Formula  Space group  Case  Method  Remark  Result
amorphous oxide with a metal composition of In:Ga:Zn = 1:3:2  -  In atom (neighbours O at 2.18, 2.24 and 2.29 Å; H at 1.86 Å; nearest metal Zn at 2.68 Å; 1.86 Å from the defect) at an O vacancy holding one H (charge -1; as H on metal; the missing O was bonded to 2 In, 1 Ga and 1 Zn; nearest metals In at 2.0 Å, In at 2.2 Å, Ga at 2.2 Å, Zn at 2.3 Å and Ga at 3.5 Å)  HSE06 ΔSCF on r²SCAN geometries  not checked against measurements; a learned potential made the glass; metals trap two of the electrons, and in HSE06 such forms are almost never as stable as charge +1; without the cell's charged background, about 0.2 eV higher per unit of positive charge  core-electron binding energy shift ΔCEBE of In 3d from the In mean in the defect-free film 0.15 eV
a-SiO2 (4.1 OH/nm²)  -  band of the twist of CH2 bonded to C and Si (mixed with the rock of CH3 bonded to C; the higher in wavenumber of 2 such; one mode per cell) at the reacting site after the step O-H* + Si(nPr)(OMe)3 → O-Si(nPr)(OMe)2* + MeOH, 1.5 nm² surface cell  r²SCAN+rVV10  such values missed their lab check in r2SCAN+rVV10; one small patch, and a learned potential made the glass; the product may have lower forms  band position (harmonic approximation) 1236 cm-1; harmonic wavenumber after deuteration (H → D) 1005 cm-1
otherwise hydrogen-covered silicon (110) face  -  band of the scissor of SiH2 bonded to C and Si (one mode per cell) at the reacting site before the step SiH2CH3* → SiH* + CH4(g) (at two bonded surface atoms (Si-SiH2CH3 and Si-H)), 1.3 nm² surface cell  r²SCAN+rVV10  -  band position (harmonic approximation) 930 cm-1; harmonic wavenumber after deuteration (H → D) 682 cm-1
loss of H⁺ and H2O from [Cu(C6H5N3)(H2O)2]⁺ to give [Cu(C6H4N3)(H2O)] in water  -  ligand, in any protonation state: benzotriazole  ωB97M-V/SMD//B3LYP-D4 with no outer waters and a literature proton hydration energy  this method missed its lab check; the method's mean absolute error on like measurements is 4.1 log units  acid dissociation exponent at 25 °C 4.0; ΔG°_rxn(25 °C) 22.7 kJ mol⁻¹
tetragonal Pt11Zr9  I4/m  after r2SCAN structural relaxation  r²SCAN + Boltzmann transport with a constant relaxation time  this method missed its lab check on Hall coefficients for a constant mean free path; the mean Hall coefficient's sign depends on the scattering that is assumed  ordinary Hall effect (OHE) coefficient in a weak a-axis magnetic field at 295 K (negative for electrons) -1.89 ×10⁻¹⁰ m³/C; 295 K low-field ordinary Hall coefficient (B along c, electrons negative, holes positive) 3.45 ×10⁻¹⁰ m³/C; ordinary RH at 295 K (low-field limit, directional average, negative if electron-like) -0.112 ×10⁻¹⁰ m³/C
In occupying a single Si vacancy 1.4 Å below the MnP-type RhSi(011) surface with Si termination  -  b < a < c setting, In relaxes off-site  RPBE on rescaled rev-vdW-DF2 geometries  the same calculation in rev-vdW-DF2 missed its lab check on pure metals  reaction energy of In-for-Si substitution by InH3 gas, with 3/2 H2(g) and solid Si as by-products -0.09 eV; ΔE_seg (this site minus the equivalent site at 4.2 Å depth) -0.52 eV
Mo (110), bare  -  reaction HfCl4 → HfCl3* + Cl* at a full inhibitor layer of pyridine (bound by pyridine → C5H4N* + ½ H2; 4.6 per nm²), less one molecule per cell,, surface cell area 1.54 nm²  rev-vdW-DF2//r²SCAN+rVV10  not checked against measurements; an unconfirmed saddle; the inhibitors move aside, over an unknown barrier  saddle-point energy relative to the isolated reactants -0.62 eV; activation barrier relative to the adsorbed state 0.58 eV; change in transition-state energy due to the inhibitor (inhibited − uninhibited, most favorable site on each) 2.22 eV
amorphous oxide with a metal composition of In:Ga:Zn = 5:1:3  -  In atom (neighbours O at 2.08, 2.09, 2.15 and 2.32 Å; nearest metal Zn at 3.01 Å; 2.03 Å from the defect) with the most spin in its sphere at an O vacancy (charge +1; the missing O was bonded to 4 In; nearest metals In at 2.0 Å, In at 2.4 Å, In at 2.6 Å, In at 2.6 Å and Zn at 3.3 Å)  HSE06 on r²SCAN geometries  a learned potential made the glass; it may ionize in a larger cell  Ns↑ − Ns↓ in the atom's PAW sphere 0.138 electrons; α minus β p-electron population in the atom's PAW sphere 0.072 electrons; d contribution to the atomic spin moment inside the PAW sphere 0.008 electrons
gas-phase dissociative ionization e⁻ + BMe2I → BMeI⁺ + CH3 + 2 e⁻  -  -  CCSD(T)//ωB97X-D3(BJ)  not checked against measurements  thermochemical threshold Eth(0 K) 10.91 eV
gas-phase reaction SnFCl3 → SnCl3 + F  -  -  PBE0-D3(BJ)  -  initial-state Sn-F bond length for the ligand that is lost 1.894 Å; Σ(Wiberg-Mayer bond orders) to the leaving ligand 0.61; relaxed force constant of the cleaved bond, before cleavage 410 N/m; Bader fragment charge of the leaving ligand before dissociation -0.70 e; vertical bond dissociation energy, electronic energy only 447 kJ mol⁻¹
amorphous indium zinc oxide (1:5 In:Zn) with one O replaced by N  -  at the oxygen position bound to zinc at 2.02, 2.04 and 2.05 Å and to indium at 2.30 Å before defect formation  HISS  a learned potential made the glass; not checked against measurements, and a related check on crystals missed; one site in one model  Ec − ε(1+/1−) 0.94 eV; ε(1+/1−) − Ev 1.93 eV
the reaction MoO(NH2)Cl3* → MoOCl3* + NH2* on Mo/N-terminated β-Mo2N(001)  -  -  RPBE//rev-vdW-DF2  -  energy barrier for the surface reaction from the adsorbed initial state 0.86 eV